Calculations on the reaction O-H* + MoOCl4 → O-MoOCl3* + HCl at a full inhibitor layer of (dimethylamino)trimethylsilane (bound by SiMe3(NMe2) + H* → SiC3H9* + C2H7N; 2.8 per nm²), less one molecule per cell, on amorphous SiO$_{2}$ with 4.1 OH/nm² (1.45 nm² cell, gas at 10 Pa) with transition-state theory on r²SCAN+rVV10 (remark: not checked against measurements; one patch of a glass that a learned potential made; the slab has a lower form; with estimated vibrations) yield a log10 of the net rate per site in s⁻¹ at 250 °C, ignoring competing reactions of -3.1, a log10 of the net rate per site in s⁻¹ at 400 °C, ignoring competing reactions of -2.5 and a log10 of the net rate per site in s⁻¹ at 550 °C, ignoring competing reactions of -2.1.